Computed values

Q: What does r²SCAN give for the Mg-Ti pair ($\mathrm{Mg_{Si}}$–$\mathrm{Ti_{Si}}$) in β-silicon nitride (net spin 0 μB at charge -2 and 1 μB at charge -3) (remark: the pair isn't bound at some charges)?
A: The mass-weighted atomic displacement between the relaxed -2 and -3 charge states is 1.26 amu^½ Å and the ΔR$_{max}$ between charge states -2 and -3 is 0.11 Å.

Task: estimate the DD-r2SCAN result for Ca on Ga's site next to a vacancy of Ga in beta-Ga2O3 (space group C2/m) (on the Ga site with 4 O neighbours at a mean 1.84 Å and the Ga site with 6 O neighbours at a mean 2.00 Å, net spin 0 μB at charge -2 and 1 μB at charge -3, in a metastable form at charge -2) (remark: one charge is never the lowest (negative U); may be a broken-symmetry spin state; the pair isn't bound at some charges; an unsure charge correction).
Answer: mass-weighted atomic displacement between the relaxed -2 and -3 charge states 2.55 amu^½ Å and ΔR$_{max}$ between charge states -2 and -3 0.15 Å

Task: estimate the HISS result for a substitutional N impurity at the O site in ordered Hf$_{0.5}$Zr$_{0.5}$O$_2$ (space group Pc, no. 7) (on the O site with 2 Hf + 1 Zr neighbours at a mean 2.11 Å, net spin 1 μB at charge +2 and 0 μB at charge +1, in a metastable form at charge +2).
Answer: mass-weighted atomic displacement between the relaxed +2 and +1 charge states 2.97 amu^½ Å and ΔR$_{max}$ between charge states +2 and +1 0.24 Å

Task: estimate the DD-r2SCAN result for the Sc-H pair ($\mathrm{Sc_{Al}}$–$\mathrm{H_{i}}$) in aluminum nitride (AlN) (net spin 0 μB at charge +1 and 1 μB at charge 0, in a metastable form at charge 0) (remark: one charge is never the lowest (negative U)).
Answer: mass-weighted atomic displacement between the relaxed +1 and 0 charge states 1.75 amu^½ Å and ΔR$_{max}$ between charge states +1 and 0 0.18 Å

Task: estimate the DD-r2SCAN result for a substitutional Ru impurity at the Si site in 4H-silicon carbide (space group P6$_3$mc, no. 186) (on the hexagonal site of Si, net spin 1 μB at charge +1 and 0 μB at charge 0).
Answer: mass-weighted atomic displacement between the relaxed +1 and 0 charge states 0.50 amu^½ Å and ΔR$_{max}$ between charge states +1 and 0 0.04 Å

Task: estimate the HISS result for an oxygen divacancy ($\mathrm{V_{O}}$–$\mathrm{V_{O}}$) in baddeleyite-type hafnium oxide (on the O site with 4 Hf neighbours at a mean 2.20 Å and the O site with 4 Hf neighbours at a mean 2.20 Å, net spin 0 μB at charge 0 and 1 μB at charge -1, in a metastable form at charge 0).
Answer: mass-weighted atomic displacement between the relaxed 0 and -1 charge states 2.47 amu^½ Å and ΔR$_{max}$ between charge states 0 and -1 0.10 Å

Task: estimate the HISS result for Zr on C's site in C (space group Fd-3m) (net spin 1 μB at charge +1 and 0 μB at charge 0).
Answer: mass-weighted atomic displacement between the relaxed +1 and 0 charge states 0.81 amu^½ Å and ΔR$_{max}$ between charge states +1 and 0 0.12 Å

Q: What does HSE06 give for O interstitial near the amorphous Al$_2$O$_3$/amorphous In$_3$GaZn$_2$O$_8$ interface (2.5 Å into the amorphous In3GaZn2O8 from interface 2, bonded to 1 Ga + 2 In + 1 Zn at charge +1, bonded to 3 In + 1 Zn at charge -2) (remark: one site in one model; the glass itself may hold the carrier; this method missed its lab check; includes rebonding)?
A: The ΔQ between the relaxed geometries of charge states 0 and -2 is 20.3 amu^½ Å.